crystal; space group; functional; result
MnSc2SnO6; R3; r2SCAN+U; "electron density of states mass 0.53 m_e; effective density of conduction states at 300 K 9.6e+18 per cm³; distance to the next conduction band of its spin 0.94 eV; hole mass 7.6 m_e; hole density of states mass 8.1 m_e; effective density of valence states at 300 K 5.8e+20 per cm³"
CsScPuBr6; C2, No. 5; r2SCAN+rVV10; "electron density of states mass 8.2 m_e; effective density of conduction states at 300 K 5.9e+20 per cm³; distance to the next conduction band of its spin 0.00 eV; distance to the conduction bottom of the other spin 0.45 eV; hole density of states mass 10 m_e; effective density of valence states at 300 K 8e+20 per cm³"
Ga2TeSeS; Cc; r2SCAN+rVV10; "electron density of states mass 0.17 m_e; effective density of conduction states at 300 K 1.7e+18 per cm³; distance to the next conduction band 0.49 eV; hole mass 0.70 m_e; hole density of states mass 1.6 m_e; effective density of valence states at 300 K 5e+19 per cm³"
CsSmP4O12; P21/c, No. 14; r²SCAN; "electron density of states mass 0.57 m_e; effective density of conduction states at 300 K 1.1e+19 per cm³; distance to the next conduction band 0.32 eV; hole mass 31 m_e; hole density of states mass 17 m_e; effective density of valence states at 300 K 1.8e+21 per cm³"